A neutral missing O atom (v_O) in ZnGeO3 (#62) was studied in HSE06, where its total magnetic moment change ΔM upon vacancy formation equals 0.00 Bohr magnetons.

Within r2SCAN+D4, HfTa2Te6 (#162) is found to have an energy barrier for interlayer sliding of 2.22 meV Å⁻² and a barrier height for layer gliding (at the higher-barrier gap where there are two) of 2.22 meV Å⁻².